First-principles data

amorphous SiO2 with 4.1×10¹⁴ OH/cm², reaction O-H* + MoO2Cl2 → O-MoO2Cl* + HCl at a full inhibitor layer of 1,2,4-triazole (bound by triazole + OH* → C2H2N3* + H2O; 3.4 per nm²), 1.45 nm² periodic slab, gas held at 10 Pa / transition-state theory on ωB97M-V//r2SCAN+rVV10 (remark: not checked against measurements; one patch of a glass that a learned potential made; the slab has a lower form; with estimated vibrations) / log10(net TOF / s⁻¹) at 250 °C, without competing reactions -14.8 / log10(net TOF / s⁻¹) at 400 °C, without competing reactions -11.5 / log10(net TOF / s⁻¹) at 550 °C, without competing reactions -9.4
clean tungsten (110) surface, reaction Mo(PhEt)2 → C16H19Mo* + H* (by C-H scission; Mo(PhEt)2 = bis(ethylbenzene)molybdenum) at a full inhibitor layer of butanethiol (bound by BuSH → C4H9* + S* + ½ H2; 2.7 per nm²), less one molecule per cell,, 1.48 nm² periodic slab, gas held at 10 Pa / transition-state theory on rev-vdW-DF2//r2SCAN+rVV10 (remark: not checked against measurements; a structure isn't fully relaxed; assumes that the H is carried off; with estimated vibrations) / log10(net TOF / s⁻¹) at 150 °C, without competing reactions 4.2 / log10(net TOF / s⁻¹) at 250 °C, without competing reactions 4.1 / log10(net TOF / s⁻¹) at 350 °C, without competing reactions 4.0
clean molybdenum (110) surface, reaction GaMe3 → C3H8Ga* + H* (by C-H scission; GaMe3 = trimethylgallium) at a full inhibitor layer of butanethiol (bound by BuSH → C4H9S* + ½ H2; 5.9 per nm²), less one molecule per cell,, 1.54 nm² periodic slab, gas held at 10 Pa / transition-state theory on r2SCAN+rVV10 (remark: not checked against measurements; assumes that the H is carried off; from a constrained structure, not a true saddle; other bonds change too; the top may be a constrained point on the way into the layer; with estimated vibrations) / log10(net TOF / s⁻¹) at 150 °C, without competing reactions -8.4 / log10(net TOF / s⁻¹) at 250 °C, without competing reactions -6.8 / log10(net TOF / s⁻¹) at 350 °C, without competing reactions -5.7
NH2/NH-terminated amorphous Si3N4 (4.3 NH2/nm², 4.3 NH/nm²), reaction C11H19O2* + H2 → Hthd + H* at a full inhibitor layer of 2,2,6,6-tetramethyl-3,5-heptanedione (enol) (bound by Hthd + NH2* → C11H19O2* + NH3; 1.7 per nm²), 1.16 nm² periodic slab, gas held at 10 Pa / transition-state theory on r2SCAN+rVV10 (remark: this method missed its lab check on layers' densities and losses; crowded by its periodic images; its edge-sharing tetrahedra may be unusually reactive; one patch of a glass that a learned potential made; the slab has a lower form) / log10(net TOF / s⁻¹) at 150 °C, without competing reactions -21.7 / log10(net TOF / s⁻¹) at 250 °C, without competing reactions -17.2 / log10(net TOF / s⁻¹) at 350 °C, without competing reactions -14.1 / log10(net TOF / s⁻¹) at 450 °C, without competing reactions -11.9
amorphous Ta2O5 with 4.7×10¹⁴ OH/cm², reaction O-H* + MoOCl4 → O-MoOCl3* + HCl, 1.27 nm² periodic slab, gas held at 10 Pa / transition-state theory on HSE06-D3(BJ)//r2SCAN+rVV10 (remark: r2SCAN+rVV10 missed its lab check on sticking probabilities; a lower path may exist; a proton moves first, over the path's highest saddle; includes a surface proton's move; one patch of a glass that a learned potential made; other bonds change too; the slab has a lower form) / log10(net TOF / s⁻¹) at 150 °C, without competing reactions 4.2 / log10(net TOF / s⁻¹) at 250 °C, without competing reactions 4.2 / log10(net TOF / s⁻¹) at 350 °C, without competing reactions 4.1 / log10(net TOF / s⁻¹) at 450 °C, without competing reactions 4.1
amorphous TiO2 with 4.1 OH per nm², reaction O-H* + Ru(cymene)(chd) → O-Ru(chd)(cymene·H)* (Ru(cymene)(chd) = (1,3-cyclohexadiene)(p-cymene)ruthenium), 1.46 nm² cell, gas at 10 Pa / transition-state theory on optB88-vdW//r2SCAN+rVV10 (remark: r2SCAN+rVV10 missed its lab check on sticking probabilities; a lower path may exist; one patch of a glass that a learned potential made; the product can fall back, so it assumes a further step that takes 1 s; with estimated vibrations) / log10(net TOF / s⁻¹) at 150 °C, without competing reactions -5.7 / log10(net TOF / s⁻¹) at 250 °C, without competing reactions -5.6 / log10(net TOF / s⁻¹) at 350 °C, without competing reactions -7.3 / log10(net TOF / s⁻¹) at 450 °C, without competing reactions -8.5
bare Cu(111), reaction [C6H6N]* + CoCp2 → C5H5* + [C6H6N]Co(C5H5) (CoCp2 = bis(cyclopentadienyl)cobalt) at a full inhibitor layer of aniline (bound by aniline → C6H6N* + ½ H2; 5.4 per nm²), less one molecule per cell,, 1.48 nm² cell, gas at 10 Pa / transition-state theory on optB88-vdW//r2SCAN+rVV10 (remark: not checked against measurements; a lower path may exist; an inhibitor lifts off the surface, over an unknown barrier; from a constrained structure, not a true saddle; the final products' energy is unknown; with estimated vibrations) / log10(net TOF / s⁻¹) at 150 °C, without competing reactions -41.0 / log10(net TOF / s⁻¹) at 250 °C, without competing reactions -33.5 / log10(net TOF / s⁻¹) at 350 °C, without competing reactions -28.3
bare Ru(0001), reaction [C3H7O]* + HfCl4 → Cl* + [C3H7O]HfCl3* at a full inhibitor layer of isopropanol (bound by iPrOH → C3H7O* + ½ H2; 3.8 per nm²), less one molecule per cell,, 1.57 nm² cell, gas at 10 Pa / transition-state theory on rev-vdW-DF2//r2SCAN+rVV10 (remark: not checked against measurements; a higher saddle may lie on the way; an unconfirmed saddle; the product can fall back, so it assumes a further step that takes 1 s; the separated products may be too high; with estimated vibrations) / log10(net TOF / s⁻¹) at 150 °C, without competing reactions -2.3 / log10(net TOF / s⁻¹) at 250 °C, without competing reactions -1.9 / log10(net TOF / s⁻¹) at 350 °C, without competing reactions -1.6
amorphous Al2O3 with 7.2 OH per nm², reaction C6H5S* + H* → PhSH at a full inhibitor layer of benzenethiol (bound by PhSH + OH* → C6H5S* + H2O; 2.7 per nm²), 1.11 nm² cell / transition-state theory on rev-vdW-DF2//r2SCAN+rVV10 (remark: r2SCAN+rVV10 missed its lab check on layers' densities and losses; one patch of a glass that a learned potential made; other bonds change too; the loss may only thin the layer; the reference surface relaxed to a lower form; the slab has a lower form) / log10(net TOF / s⁻¹) at 150 °C, without competing reactions 10.1 / log10(net TOF / s⁻¹) at 250 °C, without competing reactions 11.4 / log10(net TOF / s⁻¹) at 350 °C, without competing reactions 11.9 / log10(net TOF / s⁻¹) at 450 °C, without competing reactions 12.1
TiN (100), bare, reaction [C5H7O2]* + Mo(NMe2)4 → NMe2* + [C5H7O2]Mo(NMe2)3* (Mo(NMe2)4 = tetrakis(dimethylamido)molybdenum) at a full inhibitor layer of acetylacetone (enol) (bound by Hacac → C5H7O2* + ½ H2; 3.4 per nm²), less one molecule per cell,, 1.78 nm² periodic slab, gas held at 10 Pa / transition-state theory on optB88-vdW//r2SCAN+rVV10 (remark: not checked against measurements; an unconfirmed saddle; other bonds change too; the product can fall back, so it assumes a further step that takes 1 s; with estimated vibrations) / log10(net TOF / s⁻¹) at 150 °C, without competing reactions -27.3 / log10(net TOF / s⁻¹) at 250 °C, without competing reactions -23.4 / log10(net TOF / s⁻¹) at 350 °C, without competing reactions -21.3
amorphous HfO2 with 6.7×10¹⁴ OH/cm², reaction [C5H7O2]* + Hf(NEtMe)4 → NEtMe* + [C5H7O2]Hf(NEtMe)3* (Hf(NEtMe)4 = tetrakis(ethylmethylamido)hafnium) at a full inhibitor layer of acetylacetone (enol) (bound by Hacac + OH* → C5H7O2* + H2O; 3.3 per nm²), 1.19 nm² periodic slab, gas held at 10 Pa / transition-state theory on rev-vdW-DF2//r2SCAN+rVV10 (remark: not checked against measurements; a higher saddle may lie on the way; a product has no bond to the surface, and might desorb; an unconfirmed saddle; crowded by its periodic images; one patch of a glass that a learned potential made; with estimated vibrations) / log10(net TOF / s⁻¹) at 150 °C, without competing reactions -30.7 / log10(net TOF / s⁻¹) at 250 °C, without competing reactions -26.2 / log10(net TOF / s⁻¹) at 350 °C, without competing reactions -23.1
wurtzite CoO(0001) with 5.7 bridging OH per nm² (a model of native cobalt oxide), reaction [C2H3O2]* + HfCl4 → Cl* + [C2H3O2]HfCl3* at a full inhibitor layer of acetic acid (bound by AcOH + OH* → C2H3O2* + H2O; 5.7 per nm²), 1.40 nm² periodic slab, gas held at 10 Pa / transition-state theory on r2SCAN+rVV10 (remark: not checked against measurements; a higher saddle may lie on the way; an unconfirmed saddle; in the adsorbed product the ligand only bridges to the surface; the product can fall back, so it assumes a further step that takes 1 s; with estimated vibrations) / log10(net TOF / s⁻¹) at 150 °C, without competing reactions 3.0 / log10(net TOF / s⁻¹) at 250 °C, without competing reactions 1.5 / log10(net TOF / s⁻¹) at 350 °C, without competing reactions -0.7
disordered RuO2 layer on Ru(0001), with 3.8 OH per nm² (a model of ruthenium's native oxide), reaction O-[C3H9Si]* + MoCl5 → O-MoCl4* + [C3H9Si]Cl at a full inhibitor layer of (dimethylamino)trimethylsilane (bound by SiMe3(NMe2) + H* → SiC3H9* + C2H7N; 2.5 per nm²), 1.57 nm² periodic slab, gas held at 10 Pa / transition-state theory on rev-vdW-DF2//r2SCAN+rVV10 (remark: not checked against measurements; from a constrained structure, not a true saddle; its electronic state is in doubt; one patch of a glass that a learned potential made; other bonds change too; with estimated vibrations) / log10(net TOF / s⁻¹) at 250 °C, without competing reactions -17.3 / log10(net TOF / s⁻¹) at 400 °C, without competing reactions -13.9 / log10(net TOF / s⁻¹) at 550 °C, without competing reactions -11.7
Si(100) (2×1) reconstructed surface with every dimer atom capped by one H, reaction Ru(C6H6)(chd) → Ru(C6H6)* + chd (Ru(C6H6)(chd) = (benzene)(1,3-cyclohexadiene)ruthenium), 1.18 nm² periodic slab, gas held at 10 Pa / transition-state theory on HSE06-D3(BJ)//r2SCAN+rVV10 (remark: r2SCAN+rVV10 missed its lab check on sticking probabilities; a lower path may exist; from a constrained structure, not a true saddle; the adsorbed product is no minimum; the products lie above the transition state; with estimated vibrations) / log10(net TOF / s⁻¹) at 150 °C, without competing reactions -12.1 / log10(net TOF / s⁻¹) at 250 °C, without competing reactions -9.9 / log10(net TOF / s⁻¹) at 350 °C, without competing reactions -8.4 / log10(net TOF / s⁻¹) at 450 °C, without competing reactions -7.3